| formula | system | method | remark | result |
|---|---|---|---|---|
| amorphous Ga2O3 | O atom (bonded to 3 Ga; 2.69 Å from the defect) at an O vacancy holding two H (charge 0; as two H on metals; the missing O was bonded to 3 Ga; nearest metals Ga at 1.8 Å, Ga at 1.9 Å, Ga at 2.0 Å, Ga at 2.8 Å and Ga at 3.2 Å) | DFT-r2SCAN | such values missed their lab check; a learned potential made the glass | ¹⁷O QCC (C_Q) 6.31 MHz; η (EFG) 0.37 |
| amorphous ternary oxide containing indium and gallium in a mole ratio of 1 to 2 | O atom (bonded to 1 In and 2 Ga at 1.89 to 2.11 Å) (the higher in coupling of 2 such), defect-free, melt-quenched sample 5 | LAK on r²SCAN geometries | such values missed their lab check; a learned potential made the glass | ¹⁷O QCC (C_Q) 4.15 MHz |
| amorphous In-Ga-Zn oxide (In:Ga:Zn = 1:3:6) | O atom (bonded to 1 Ga and 2 Zn; 3.11 Å from the defect) at an O vacancy holding two H (charge +2; as one H on metal and a hydroxyl; the missing O was bonded to 1 Ga and 3 Zn; nearest metals Ga at 1.6 Å, Zn at 2.1 Å, Zn at 2.1 Å, Zn at 2.6 Å and In at 3.4 Å) | LAK on r²SCAN geometries | such values missed their lab check; a learned potential made the glass; the sign means little, as η is near 1 | ¹⁷O QCC (C_Q) 5.06 MHz |
| amorphous In-Ga-Zn oxide (In:Ga:Zn = 3:2:1) | O atom (bonded to 2 In and 1 Ga; 2.62 Å from the defect) at interstitial H (charge -1; as H on metal; nearest metals Zn at 1.6 Å, In at 1.9 Å, In at 2.8 Å, Ga at 3.1 Å and In at 3.4 Å) | HSE06 on r²SCAN geometries | such values missed their lab check; a learned potential made the glass; usually not the lowest form at this charge; includes a lasting rearrangement of the glass | ¹⁷O QCC (C_Q) 5.56 MHz |
| amorphous ternary oxide containing gallium and zinc in a mole ratio of 1 to 1 | O atom (bonded to 1 Ga and 2 Zn; to 1 Ga and 3 Zn without the defect; 2.82 Å from the defect) at an O vacancy (charge +2; the missing O was bonded to 1 Ga and 3 Zn; nearest metals Ga at 2.1 Å, Zn at 2.7 Å, Zn at 2.8 Å, Zn at 2.9 Å and Ga at 3.2 Å) | DFT-r2SCAN | such values missed their lab check; a learned potential made the glass; includes a lasting rearrangement of the glass | ¹⁷O QCC (C_Q) -4.49 MHz; η (EFG) 0.71 |
| amorphous InGaZnO4 generated with a cooling rate of 3 K/ps | O atom (bonded to 2 Ga and 2 Zn at 1.84 to 2.14 Å), defect-free, melt-quenched sample 6 | LAK on r²SCAN geometries | such values missed their lab check; a learned potential made the glass; the sign means little, as η is near 1 | ¹⁷O QCC (C_Q) -1.85 MHz |
| amorphous ternary oxide containing gallium and zinc in a mole ratio of 2 to 1 | O atom (bonded to 3 Ga at 1.82 to 1.92 Å), defect-free, melt-quenched sample 3 | LAK on r²SCAN geometries | such values missed their lab check; a learned potential made the glass | ¹⁷O QCC (C_Q) 5.23 MHz |
| amorphous In-Zn oxide (In:Zn = 5:1) | O atom (bonded to 4 In; 2.43 Å from the defect) at an O vacancy (charge +2; the missing O was bonded to 4 In; nearest metals In at 2.0 Å, In at 2.5 Å, In at 2.9 Å, In at 3.0 Å and Zn at 3.2 Å) | HSE06 on r²SCAN geometries | such values missed their lab check; a learned potential made the glass; includes a lasting rearrangement of the glass | ¹⁷O QCC (C_Q) -3.22 MHz |
| amorphous InGaZnO_x (In/Ga/Zn molar ratio 2/3/1) | O atom (bonded to 1 In and 2 Ga; 3.22 Å from the defect) at an O vacancy (charge 0; the missing O was bonded to 1 In and 2 Ga; nearest metals Ga at 1.6 Å, In at 1.7 Å, Ga at 2.2 Å, Zn at 2.9 Å and In at 3.1 Å) | DFT-r2SCAN | such values missed their lab check; a learned potential made the glass | ¹⁷O QCC (C_Q) 4.97 MHz; η (EFG) 0.23 |
| amorphous InGaZnO_x (In/Ga/Zn molar ratio 4/1/1) | O atom (bonded to 1 In, 1 Ga and 1 Zn; 3.41 Å from the defect) at an O vacancy (charge 0; the missing O was bonded to 2 In and 1 Ga; nearest metals Ga at 1.6 Å, In at 1.8 Å, In at 2.5 Å, In at 3.3 Å and In at 3.5 Å) | DFT-r2SCAN | such values missed their lab check; a learned potential made the glass | ¹⁷O QCC (C_Q) 4.92 MHz; η (EFG) 0.37 |
| amorphous ternary oxide containing gallium and zinc in a mole ratio of 1 to 2 | O atom (bonded to 2 Ga and 1 Zn; 3.81 Å from the defect) at interstitial H (charge -1; as a hydroxyl; nearest metals Zn at 2.5 Å, Ga at 2.5 Å, Zn at 2.6 Å, Ga at 2.7 Å and Zn at 2.8 Å) | DFT-r2SCAN | such values missed their lab check; a learned potential made the glass; it may ionize in a larger cell; metals trap two of the electrons, and in HSE06 such forms are almost never as stable as charge +1 | ¹⁷O QCC (C_Q) 5.32 MHz; η (EFG) 0.60 |
| amorphous InGaZnO_x (In/Ga/Zn molar ratio 1/2/1) | O atom (bonded to 1 In and 2 Ga; 3.63 Å from the defect) at an O vacancy holding one H (charge -1; as H on metal; the missing O was bonded to 1 In, 1 Ga and 1 Zn; nearest metals Zn at 1.7 Å, Ga at 1.9 Å, In at 2.6 Å, Ga at 3.0 Å and Ga at 3.4 Å) | HSE06 on r²SCAN geometries | such values missed their lab check; a learned potential made the glass; it may ionize in a larger cell; metals trap two of the electrons, and in HSE06 such forms are almost never as stable as charge +1 | ¹⁷O QCC (C_Q) 5.45 MHz |